First-principles data

ωB97X-D3(BJ) gives the transition state of the gas-phase ligand exchange Ni(dmap)2 + Si2H6 → NiH(dmap) + CH3N(CH3)CH2CH(CH3)OSiH2SiH3 (triplet path, step 1 of 2; dmap: 1-dimethylamino-2-propoxide) an interatomic distance R(Ni-O) for the bond cleaved during the reaction of 1.94 Å, a Ni-O Mayer bond order (bond broken by the reaction) of 0.85, an interatomic distance R(Si-H) for the bond cleaved during the reaction of 1.51 Å, a Si-H Mayer bond order (bond broken by the reaction) of 0.79, a Ni–H separation for the bond created by the reaction of 1.98 Å and a nickel-hydrogen bond order from Mayer analysis for the bond that the reaction forms of 0.17. ωB97X-D3(BJ) gives the product complex of the gas-phase ligand exchange Ni(acac)2 + Al(CH3)3 → Ni(acac)(CH3) + Al(acac)(CH3)2 (triplet; acac: acetylacetonate) an interatomic distance R(Ni-O) for the bond cleaved during the reaction of 2.05 Å, a Ni-O Mayer bond order (bond broken by the reaction) of 0.56, an interatomic distance R(Al-C) for the bond cleaved during the reaction of 3.78 Å, an Al-C Mayer bond order (bond broken by the reaction) of 0.03, a Ni–C separation for the bond created by the reaction of 1.99 Å and a nickel-carbon bond order from Mayer analysis for the bond that the reaction forms of 0.91.